Computed values

formula	space group	method	remark	result
Ti<sub>4</sub>Cr	#87	DFT-LDA	doubtful: it includes the strain energy of another functional's geometry	ΔE<sub>f</sub> 0.04 eV per atom
HfSn<sub>3</sub>O<sub>8</sub>	#12	r²SCAN	-	V/N 12.2 Å³/atom